First-principles data

We ran r²SCAN+rVV10 on the reaction Si-CH3 + HF → Si-F + CH4 of one molecule with one Si-CH3 bond in hydrogenated amorphous silicon carbide (SiC:H) with 42% H (modelled as Si40C44H60) (at one 1.88 Å bond picked for a low transition state, with the attacked Si bonded to 2 C and 2 Si, and the leaving C to 3 H and 1 Si at angles of 108°, 109° and 114° to the bond, in the product) (remark: the glass is a bond-switching model) and found that its net atomic charge on the attacked Si (Bader) is 1.28 e and its atoms-in-molecules (AIM) net charge of the molecule's fluorine is -0.88 e.